V2ZnO4 [#88] / r²SCAN+U / ΔE_f: -2.34 eV per atom
GaCuSi2N4 [#82] / r²SCANh / ΔE_f: -0.85 eV per atom
Tl3Pd11Gd2 [#47] / DFT-r2SCAN / ΔE_f: -0.48 eV per atom
Ti2EuKO6 [#123] / DFT-r2SCAN / ΔE_f: -3.15 eV per atom
TaCuK2Se4 [#70] / r²SCANh / ΔE_f: -1.14 eV per atom
VCsTeO6 [#74] / r²SCAN+U / ΔE_f: -1.85 eV per atom
AgCsH2 [#227] / DFT-r2SCAN / ΔE_f: -0.13 eV per atom
FeAgKTe2 [#67] / DFT-r2SCAN / ΔE_f: -0.53 eV per atom
Ti3Mn3O8 [#14] / r²SCAN+U / ΔE_f: -2.72 eV per atom
YBe4AlO7 [F-43m] / DFT-PBE / ΔE_f: -2.90 eV per atom
IrCo2VH [#131] / DFT-r2SCAN / ΔE_f: -0.10 eV per atom
Fe3O6B [#176] / DFT-r2SCAN / ΔE_f: -1.89 eV per atom